With PBE, we obtain for hexagonal WSi$_{2}$ (P6$_{2}$22) an E − E(MoSi$_{2}$-type) of 68.28 meV per atom.